compound, symmetry, case, method, remark, largest single-site spin moment (m_max) [Bohr magnetons], lab value
(001)-oriented EuTe surface, "Fm-3m, No. 225", d_slab = 15.9 Å, DFT-PBEsol, -, 6.628, -
NiP2O6, C2/c, -, DFT (LDA), -, 1.642, -
CaMnO3, Pnma, -, DFT-r2SCAN, not the ground state, 2.803, "ordered moment 2.75 μB (orthorhombic perovskite, for Mn)"
ZrTiO4, Pmc21, "neutral Ti vacancy, 24-atom cell", DFT-PBEsol, doubtful, 0.602, -
VZr2NbO8, I-4, -, rev-vdW-DF2, -, 1.747, -
Rh3AgCu4, "P3m1, No. 156", -, DFT (LDA), doubtful, 0.000, -
ZnNi3TiSiO8, "R3m, No. 160", -, PBE+U, -, 1.790, -
Li2VO3, Cc, "(010) surface, 4.2 Å film", DFT-PBE, -, 0.667, -
MnBiS2Cl, "C2/m, No. 12", -, DFT-PBEsol, -, 4.253, -
Na4MnNiCl8, "P2/m, No. 10", -, revPBE, -, 4.383, -
güggenite (MgCu2O3), -, "(100) face, d_slab = 8.1 Å", DFT-PBEsol, -, 0.000, -
CoNiO2, "R-3m, No. 166", -, PBE+U, not the ground state, 2.657, -